Computed values

Crystal & Case & Theory & Remark & Result \\
\hline
initially clean TiN(100) after adsorption of 2.8 S atoms per nm² & 0.71 nm² cell & r2SCAN+rVV10 & a rebuilt layer, which a real surface needn't reach; from a provisional projection & mean ICOHP of the intact back bonds to N before the modification (surface Ti bonded to 1 S of the added atoms) -3.39 eV; mean ICOHP of the intact back bonds to N after the modification (surface Ti bonded to 1 S of the added atoms) -2.84 eV \\
initially clean AlN(10-10) after adsorption of 13.0 Cl atoms per nm² & 0.93 nm² cell & r2SCAN+rVV10 & a rebuilt layer, which a real surface needn't reach; from a provisional projection & mean ICOHP of the intact back bonds to N before the modification (surface Al bonded to 1 Cl of the added atoms) -6.03 eV; mean ICOHP of the intact back bonds to N after the modification (surface Al bonded to 1 Cl of the added atoms) -5.54 eV \\
GaN(0001) surface with 3/4 ML NH2 and 1/4 ML NH3 atop Ga, after substitution of Br for 2.9 NH2 per nm² & 1.05 nm² cell & r2SCAN+rVV10 & a rebuilt layer, which a real surface needn't reach; from a provisional projection; the polar slab has an unscreened field & mean ICOHP of the intact back bonds to N before the modification (surface Ga bonded to 1 Br of the added atoms) -5.62 eV; mean ICOHP of the intact back bonds to N after the modification (surface Ga bonded to 1 Br of the added atoms) -5.89 eV \\
3.0 nm⁻² HCl adsorbed on β-Si3N4(10-10) with 4.5 nm⁻² NH2 and 4.5 nm⁻² NH & 1.32 nm² cell & r2SCAN+rVV10 & from a provisional projection & mean ICOHP of the intact back bonds to N before the modification (surface Si bonded to 1 Cl of the added atoms) -8.15 eV; mean ICOHP of the intact back bonds to N after the modification (surface Si bonded to 1 Cl of the added atoms) -8.23 eV \\